First-principles data

According to r2SCAN meta-GGA, CrWCl2F4 (space group C2/m) (remark: doubtful: it includes the strain energy of another functional's geometry) has a formation energy referenced to the R3̄ phases of CrWF₆ and CrWCl₆ of 6.900 meV per atom.